Simulation summary

* YScIn2N4 [R-3m, rhombohedral], uniaxial [11-20] strain of -4.5%, laterally clamped: r2SCAN strain energy per atom 31.94 meV/atom, tension-positive uniaxial stress -18.71 GPa